{"compound": "Hf1 Mg1 Sc2", "space_group": "R3̄m", "system": "(112̄0) surface plane, 11.1 Å film", "method": "r2SCAN", "density of states within about 0.2 eV of the Fermi energy [states/eV per atom]": 1.221}
{"compound": "Co5 Fe1 Ni2", "space_group": "I4/mmm", "system": "(100) surface plane, 3.5 Å film", "method": "WC", "density of states within about 0.2 eV of the Fermi energy [states/eV per atom]": 1.441, "highest spin magnetic moment among all atomic sites [μB]": 2.993}
{"compound": "La3Au2Si4", "space_group": "C2/m", "system": "(010) surface, 8.5 Å film", "method": "BEEF-vdW", "density of states within about 0.2 eV of the Fermi energy [states/eV per atom]": 0.497}
{"compound": "As2 Pd1 Y2", "space_group": "P6₃mc", "method": "PBEsol", "density of states within about 0.2 eV of the Fermi energy [states/eV per atom]": 0.208, "G_VRH [GPa]": 47.06, "Young's modulus E in the Hill approximation [GPa]": 121.5, "elastic modulus C11 [GPa]": 178.6, "elastic modulus C12 [GPa]": 93.01, "elastic modulus C13 [GPa]": 66.47}